Computed values

[r2SCAN] Y2Zn4GaAl3 (P-4m2): permittivity at 633 nm (ε1) = 4.5, permittivity at 633 nm (ε2) = 27
[r2SCAN] MgPtAg (C2/m): permittivity at 633 nm (ε1) = -9.9, permittivity at 633 nm (ε2) = 14
[r2SCAN] Y2RhZn2 (C2/c): permittivity at 633 nm (ε1) = -3.4, permittivity at 633 nm (ε2) = 15
[r2SCAN] Eu2Ta2O7 (Cmcm): permittivity at 633 nm (ε1) = 3.6, permittivity at 633 nm (ε2) = 1.4
[r2SCAN] ScTi2Ta (P4/mmm): permittivity at 633 nm (ε1) = 1.3, permittivity at 633 nm (ε2) = 18
[r2SCAN] YScMg4 (F-43m): permittivity at 633 nm (ε1) = -0.81, permittivity at 633 nm (ε2) = 11
[r2SCAN] La2Ni4PtAs3 (P-4m2): permittivity at 633 nm (ε1) = -0.96, permittivity at 633 nm (ε2) = 16
[r2SCAN] La6CoNiSn2 (I4/mmm): permittivity at 633 nm (ε1) = 3.6, permittivity at 633 nm (ε2) = 16
[r2SCAN] CaCu3Rh4O12 (Im-3): permittivity at 633 nm (ε1) = 8.0, permittivity at 633 nm (ε2) = 8.4
[r2SCAN] Zr2InS (R3m): permittivity at 633 nm (ε1) = 3.1, permittivity at 633 nm (ε2) = 24
[r2SCAN] ordered W0.25Mo0.75 (Cmcm): permittivity at 633 nm (ε1) = 3.8, permittivity at 633 nm (ε2) = 29
[r2SCAN+rVV10] CaLa2Te3 (Immm): permittivity at 633 nm (ε1) = 1.6, permittivity at 633 nm (ε2) = 3.3
[r2SCAN] TiNi4Ge (C2/m): permittivity at 633 nm (ε1) = 7.1, permittivity at 633 nm (ε2) = 21
[r2SCAN] Zr6In5Sn (Immm): permittivity at 633 nm (ε1) = 2.1, permittivity at 633 nm (ε2) = 17
[r2SCAN] LaAuSn2 (P21/m): permittivity at 633 nm (ε1) = 2.8, permittivity at 633 nm (ε2) = 24
[r2SCAN] YB4 (P4/mbm): permittivity at 633 nm (ε1) = 1.3, permittivity at 633 nm (ε2) = 7.4